Calculated properties

[PBEsol ΔSCF on HSE06 geometries] Al2O3/Al0.25Ga0.75N(0001), Al atom (bonded to 2 O at 1.79 to 1.94 Å and 2 N at 1.87 to 1.89 Å; 2.0 Å from the defect's centre; 0.8 Å into the Al0.25Ga0.75N from the interface at the Ga face (0001) of Al0.25Ga0.75N) at an N vacancy (charge +3; 1.5 Å into the Al0.25Ga0.75N from the interface at the Ga face (0001) of Al0.25Ga0.75N) in a stack (remark: atoms' shifts narrowly missed their lab check; one small model of the interface; the glass has partly ordered; includes a wider rearrangement of the stack; atoms move off their sites; the frozen core made Al's shifts 12% off in test molecules): final-state (screening) part of the Al 2p shift (relative to the same atom without the defect) = 0.05 eV